DFT results

Calculations on PtPdNi₂Ge₄ [Pm] (-2% uniaxial strain along [001]) with vdW-DF-C09 yield a computed energy band gap of 0.00 eV.
With r²SCAN, we obtain for AlBN2 [P3m1] a computed energy band gap of 4.88 eV.